According to r2SCAN, Li<sub>2</sub>PdC<sub>2</sub> in P-3m1, No. 164 has a mass per unit volume of 3.64 g/cm³.